Simulation summary

DFT-PBEsol gives Ga4Al2Sb3As3 [Cm] a cell volume per atom of 25.9 Å3/atom.